Q: What does DFT (PBEsol) give for selenium at the bromine position (SeBr) in PtCs₂Cl₂Br₂ (space group Pmm2) (on 1 of 8 sublattice sites)?
A: The total spin magnetic moment of the cell is 1 μ_B and the max. atomic spin moment ms is 0.350 μ_B.

Q: What does PBEsol+D3(BJ) give for a (110) slab of B₂NP (space group Pmc2₁) (5.0 Å thick layer)?
A: The EA is 3.28 eV.

Task: estimate the MACE-MPA-0 (machine-learned potential) result for cadmium at the palladium position (CdPd) in PdCoY₂C (space group P4/mmm) (on 1 of 6 sublattice sites).
Answer: substitution energy E_sub 1.10 eV

Task: estimate the EAM (force field) result for Ni₅Co (space group P4/mmm).
Answer: minimum optical phonon frequency ω_min at the Γ point (imaginary modes negative) 92.96 cm-1